Simulation summary

When 4H-SiC:Ti (P63mc, 1.56% of C sites, [Ti] = 7.6×10²⁰ cm⁻³) (periodic neutral impurity centers of C1h symmetry, pseudo-cubic site with a first shell of 4 Si, pristine r2SCAN lattice vectors, non-SOC calculation) is calculated with HSE06 on r²SCAN geometries (remark: not checked against measurements), the computed mean energy of the second-lowest Ti d level in the gap (above the valence band edge) is 1.83 eV, the computed bottom of the second-lowest Ti d level in the gap (above the valence band edge) is 1.74 eV, the computed top of the second-lowest Ti d level in the gap (above the valence band edge) is 1.88 eV, the filling of the second-lowest Ti d level in the gap is 100 % and the share on Ti of the second-lowest Ti d level in the gap is 48 %.